Calculated properties

(H$_{3}$O)$_{2}$C$_{2}$O$_{2}$N$_{8}$ (C2/m, no. 12) by r²SCAN+rVV10 → electron effective mass m* 2.40 m0
Cs2AgScCl6 (Fm-3m) by r²SCAN+rVV10 → electron effective mass m* 10.00 m0
Ba5Zr2N6 (C2/c) by r²SCAN → electron effective mass m* 0.64 m0
CaCF (C2/m) by r²SCAN → electron effective mass m* 0.69 m0
NaPuW$_{2}$O$_{8}$ (I$\bar{4}$, no. 82) by r²SCAN → electron effective mass m* 21.00 m0
C20H16Cu2N4O21V8 (P-1) by r²SCAN+rVV10 → electron effective mass m* 39.00 m0
K4Ce3TiS8 (R-3m) by r²SCAN+rVV10 → electron effective mass m* 2.40 m0
C$_{6}$H$_{8}$MnO$_{4}$ (C2/c, no. 15) by r²SCAN+rVV10 → electron effective mass m* 6.40 m0
AgMnBrCl$_{6}$ (C2, no. 5) by r²SCAN+U+rVV10 → electron effective mass m* 6.50 m0
Cs2Li2CoO4 (P-1) by r²SCAN+U → electron effective mass m* 42.00 m0
Ca$_{2}$ScTaO$_{6}$ (P2$_{1}$/m, no. 11) by r²SCAN → electron effective mass m* 1.20 m0
BiMgAtO$_{6}$ (P312, no. 149) by r²SCAN → electron effective mass m* 0.73 m0
MnTa2O6 (P42/mnm) by r²SCAN+U → electron effective mass m* 1.90 m0
Li$_{2}$CuBr$_{2}$Cl (Cmc2$_{1}$, no. 36) by r²SCAN → electron effective mass m* 0.40 m0
Nd$_{3}$Si$_{2}$S$_{8}$Br (C2/c, no. 15) by r²SCAN → electron effective mass m* 1.70 m0
RbNaCeO$_{3}$ (P2$_{1}$/m, no. 11) by r²SCAN → electron effective mass m* 45.00 m0